{"compound": "C2H6ClN5O4", "space_group": "P-1", "method": "r²SCAN+rVV10", "calculated band gap Eg [eV]": 4.7}
{"compound": "BiCuIrO5", "space_group": "Cc", "method": "HSE06", "calculated band gap Eg [eV]": 0.9}